formation of SiHCl2* and H* from SiH2Cl2* on the Ni/Si-terminated NiSi(111) slab with Cl preadsorbed at an areal density of 6.9 nm⁻², 1.16 nm² cell
functional: optB88-vdW//rev-vdW-DF2
remark: the same calculation in rev-vdW-DF2 missed its lab check on clean surfaces' barriers; the layer rearranges into a higher form than its reference, and a lower one may exist
activation barrier for the back reaction starting from separately adsorbed products: 0.50 eV

reaction SiH2Cl2* → SiH2Cl* + Cl* on Si-terminated NiSi2(111) precovered with 1.7 PF3 per nm², 1.15 nm² cell
functional: RPBE//rev-vdW-DF2
remark: an adsorbed state may be short-lived; only an estimate, as no saddle converged
activation barrier for the back reaction starting from separately adsorbed products: 1.72 eV

decomposition of surface-bound HCHO to surface-bound HCO and H on Mo(110) with 10.7 coadsorbed O atoms per nm², 1.12 nm² cell
functional: r²SCAN+rVV10//rev-vdW-DF2
remark: the same calculation in rev-vdW-DF2 missed its lab check on clean surfaces' barriers; the layer rearranges into a lower form than its reference; the layer has a lower arrangement that the search missed
activation barrier for the back reaction starting from separately adsorbed products: 1.10 eV

the reaction HCOOH* → HCO* + OH* on Ru(0001) precovered with 2.0 CH2CHCHCH2 per nm², 1.02 nm² cell
functional: optB88-vdW//rev-vdW-DF2
remark: the same calculation in rev-vdW-DF2 missed its lab check on clean surfaces' barriers; an adsorbed state may be short-lived
activation barrier for the back reaction starting from separately adsorbed products: 0.80 eV

decomposition of surface-bound HCOOH to surface-bound CHOH and O on Rh(211) with 9.4 coadsorbed CO per nm², 1.07 nm² cell
functional: RPBE//rev-vdW-DF2
remark: the barrier may be too high, as the path starts above the reactants' lowest state
activation barrier for the back reaction starting from separately adsorbed products: 1.21 eV
saddle-point energy with respect to the gaseous reactant: 3.10 eV
transition-state energy relative to that on the clean surface, both referenced to the gas phase: 2.33 eV

dissociation of adsorbed SiH2Cl2 into adsorbed SiHCl2 and H on the Br-covered, Si-terminated Mo3Si(110) surface (7.4 Br nm⁻²), 1.35 nm² cell
functional: RPBE//rev-vdW-DF2
remark: an adsorbed state may be short-lived; the saddle has no imaginary mode on a rigid slab; the layer rearranges into a higher form than its reference, and a lower one may exist
activation barrier for the back reaction starting from separately adsorbed products: 0.23 eV

the reaction Si3H8* → SiH3SiH2* + SiH3* on Si-terminated PtSi(011) (axes b < a < c) precovered with 15.8 Si per nm², 1.58 nm² cell
functional: r²SCAN+rVV10//rev-vdW-DF2
remark: the same calculation in rev-vdW-DF2 missed its lab check on clean surfaces' barriers; the surface itself rearranges; the layer rearranges into a lower form than its reference; the search may have missed a lower arrangement of the layer
activation barrier for the back reaction starting from separately adsorbed products: 2.55 eV

reaction CN* → C* + N* on Ru/Si-terminated CsCl-type RuSi(110) precovered with 14.4 Si per nm², 0.97 nm² cell
functional: r²SCAN+rVV10//rev-vdW-DF2
remark: the same calculation in rev-vdW-DF2 missed its lab check on clean surfaces' barriers; the surface itself rearranges; only an estimate, as no saddle converged
activation barrier for the back reaction starting from separately adsorbed products: 2.55 eV
transition-state energy relative to that on the clean surface, both referenced to the gas phase: -0.91 eV

the reaction AlH(CH3)2* → AlH(CH3)* + CH3* on Al/Ni-terminated NiAl(110) precovered with 2.4 (Cp) per nm², 1.64 nm² cell
functional: optB88-vdW//rev-vdW-DF2
remark: the same calculation in rev-vdW-DF2 missed its lab check on clean surfaces' barriers; the search may have missed a lower arrangement of the layer
activation barrier for the back reaction starting from separately adsorbed products: 0.24 eV

the reaction NH3* → NH2* + H* on Ir(211) precovered with 14.6 F per nm², 1.09 nm² cell
functional: optB88-vdW//rev-vdW-DF2
remark: the same calculation in rev-vdW-DF2 missed its lab check on clean surfaces' barriers; the layer rearranges into a lower form than its reference; the layer rearranges into a higher form than its reference, and a lower one may exist; the layer has a lower arrangement that the search missed; the barrier may be too high, as the path starts above the reactants' lowest state; the surface itself rearranges
activation barrier for the back reaction starting from separately adsorbed products: 1.25 eV

surface step H2* → 2 H* over the Si-terminated (112) facet of the tetragonal polymorph of WSi2 carrying 12.1 O per nm², 1.24 nm² cell
functional: rev-vdW-DF2
remark: this method missed its lab check on clean surfaces' barriers; the surface itself rearranges; the layer rearranges into a higher form than its reference, and a lower one may exist; the barrier may be too high, as the path starts above the reactants' lowest state; may include a further rebuilding of the surface; the products may have a lower form, or attract
activation barrier for the back reaction starting from separately adsorbed products: 0.95 eV

Ir(CH2CHCH)(ads) → Ir(ads) + CH2CHCH(ads) on IrSi(011) (b < a < c), Si termination, Si precoverage 15.3 nm⁻², 1.57 nm² cell
functional: optB88-vdW//rev-vdW-DF2
remark: the same calculation in rev-vdW-DF2 missed its lab check on clean surfaces' barriers; the surface itself rearranges; an adsorbed state may be short-lived; the layer is metastable; the barrier may be too low, as DFT didn't follow the whole path
activation barrier for the back reaction starting from separately adsorbed products: 1.13 eV

H2* + Cl* → HCl* + H* at the (110) facet of CoAl terminated by both Al and Co, with 7.7 Cl per nm² already preadsorbed, 0.91 nm² cell
functional: rev-vdW-DF2
remark: this method missed its lab check on clean surfaces' barriers; DFT didn't follow the whole path
activation barrier for the back reaction starting from separately adsorbed products: 0.60 eV

reaction SiH2Cl2* → SiH2Cl* + Cl* on Si-terminated NbSi2(10-12) precovered with 3.9 N(CH3)2 per nm², 1.53 nm² cell
functional: r²SCAN+rVV10//rev-vdW-DF2
remark: the same calculation in rev-vdW-DF2 missed its lab check on clean surfaces' barriers; the surface itself rearranges; the barrier may be far too high, as the path may not begin at the reactant's lowest pose; the layer rearranges into a higher form than its reference, and a lower one may exist; getting through the layer probably has a higher barrier; the saddle is mainly another motion than the bond's breaking; further bonds break past the saddle
activation barrier for the back reaction starting from separately adsorbed products: 1.41 eV

elementary step SiH4(ads) + F(ads) → SiH3(ads) + HF(ads) on tetragonal MoSi2(112) (Si termination) precovered with 16.9 F nm⁻², 1.24 nm² cell
functional: rev-vdW-DF2
remark: this method missed its lab check on clean surfaces' barriers; the surface itself rearranges; the layer rearranges into a higher form than its reference, and a lower one may exist; the layer has a lower arrangement that the search missed; the layer rearranges into a lower form than its reference; may include a further rebuilding of the surface; the barrier may be too low, as DFT didn't follow the whole path
activation barrier for the back reaction starting from separately adsorbed products: 1.58 eV

Si3H8* → SiH3SiH2SiH2* + H* on CoSi2(111), Si-terminated, 0.7 iPr-DAD nm⁻² precoverage, 1.49 nm² cell, iPr-dad: 1,4-diisopropyl-1,4-diazabutadiene
functional: optB88-vdW//rev-vdW-DF2
remark: the same calculation in rev-vdW-DF2 missed its lab check on clean surfaces' barriers; an adsorbed state may be short-lived
activation barrier for the back reaction starting from separately adsorbed products: 1.42 eV

SiHCl3* → SiHCl2* + Cl* on the Ni-terminated (100) surface of δ-Ni2Si (b < a < c setting) with 2.9 CH2CHCH2/nm² preadsorbed, 1.05 nm² cell
functional: rev-vdW-DF2
remark: this method missed its lab check on clean surfaces' barriers; the barrier may be too high, as the path starts above the reactants' lowest state; the layer rearranges into a higher form than its reference, and a lower one may exist
activation barrier for the back reaction starting from separately adsorbed products: 1.04 eV
saddle-point energy with respect to the gaseous reactant: -0.25 eV
transition-state energy relative to that on the clean surface, both referenced to the gas phase: 1.06 eV

reaction Ti(N(CH3)2)2Cl2* → Ti(N(CH3)2)2Cl* + Cl* on Al-terminated Al3Ti(110) precovered with 8.6 C per nm², 1.4 nm² cell
functional: RPBE//rev-vdW-DF2
remark: the surface itself rearranges; the layer rearranges into a higher form than its reference, and a lower one may exist; an adsorbed state may be short-lived; the layer rearranges into a lower form than its reference; the layer has a lower arrangement that the search missed; the barrier may be too high, as the path starts above the reactants' lowest state; counts from the reactant's rearranged layer; may include a further rebuilding of the surface; the barrier may be too low, as DFT didn't follow the whole path
activation barrier for the back reaction starting from separately adsorbed products: 1.20 eV

dissociation of adsorbed CuI into Cu and I on the Al-terminated (001) surface of θ-CuAl2 at a C2H5 precoverage of 6.2 nm⁻², 1.46 nm² cell
functional: optB88-vdW//rev-vdW-DF2
remark: the same calculation in rev-vdW-DF2 missed its lab check on clean surfaces' barriers; the surface itself rearranges; the layer rearranges into a lower form than its reference; an adsorbed atom has sunk below the surface; the layer has a lower arrangement that the search missed; the barrier may be too high, as the path starts above the reactants' lowest state; the saddle has no imaginary mode on a rigid slab
activation barrier for the back reaction starting from separately adsorbed products: 0.80 eV

the reaction SiH2I2* → SiHI2* + H* on Si-terminated C54-TiSi2(111) precovered with 5.9 I per nm², 1.36 nm² cell
functional: r²SCAN+rVV10//rev-vdW-DF2
remark: the same calculation in rev-vdW-DF2 missed its lab check on clean surfaces' barriers; the surface itself rearranges; the layer rearranges into a higher form than its reference, and a lower one may exist; the layer has a lower arrangement that the search missed; only an estimate, as no saddle converged
activation barrier for the back reaction starting from separately adsorbed products: 1.19 eV

adsorbed HI splitting into H* and I* on the Al/Rh-terminated RhAl (110) facet precovered with 4.9 I per nm², 1.01 nm² cell
functional: r²SCAN+rVV10//rev-vdW-DF2
remark: the same calculation in rev-vdW-DF2 missed its lab check on clean surfaces' barriers; a lower path, on which other bonds change too, may exist
activation barrier for the back reaction starting from separately adsorbed products: 1.63 eV
saddle-point energy with respect to the gaseous reactant: 0.06 eV

elementary step Si3H8(ads) + Cl(ads) → SiH3SiH2SiH2(ads) + HCl(ads) on CoSi(100) (Co/Si termination) precovered with 8.5 Cl atoms/nm², 1.17 nm² cell
functional: optB88-vdW//rev-vdW-DF2
remark: the same calculation in rev-vdW-DF2 missed its lab check on clean surfaces' barriers; the surface itself rearranges; the layer rearranges into a higher form than its reference, and a lower one may exist; the barrier may be too high, as the path starts above the reactants' lowest state
activation barrier for the back reaction starting from separately adsorbed products: 1.83 eV

dissociation step AlH(CH3)2(a) → AlH(CH3)(a) + CH3(a) on the Al-terminated Al3Ta(110) slab with extra Al preadsorbed at an areal density of 17.2 nm⁻², 1.4 nm² cell
functional: RPBE//rev-vdW-DF2
remark: the surface itself rearranges; the barrier may be too high, as the path starts above the reactants' lowest state
activation barrier for the back reaction starting from separately adsorbed products: 0.27 eV